DFT results

Crystal & Space group & System & Method & Remark & Result \\
\hline
CsRb & P4/mmm & neutral Cs-on-Rb antisite, 32-atom cell & LDA & - & average DOS within approximately ±0.4 eV of the Fermi level 0.959 states/eV per atom \\
HfZrO$_4$ & C2/m & neutral V$_{\mathrm{Hf}}$ defect, 36-atom host supercell & LAK & - & total spin magnetic moment of the cell 4 μB; maximum site-projected spin moment 0.715 μB \\
SnGe$_2$Sb$_6$Se$_6$Te$_6$ & - & two-dimensional (2D) nanosheet & PBE & - & electron effective mass m* 0.10 m0 \\
Pb4S2SeTe & R3m & (11-20) surface, 8.8 Å film & PBE & - & ionization potential 4.73 eV \\
PbSi$_3$CGe$_3$ (010) surface & Cm & 7.7 Å thick layer & LDA & doubtful: it includes the strain energy of another functional's geometry & surface energy per unit area 0.92 J m⁻² \\
La$_3$Sc (100) surface & Imm2 & 7.2 Å thick layer & r2SCAN+D3(BJ)-ATM & - & WF 2.78 eV \\
ScTaN$_2$ & P6$_3$/mmc & P$_{\mathrm{N}}$ defect, 1 out of 16 & PBEsol & - & ΔE$_{sub}$ 3.99 eV \\
GeZnSnO₄ & Imma, orthorhombic & - & optB88-vdW & - & V/N 13.4 Å³/atom \\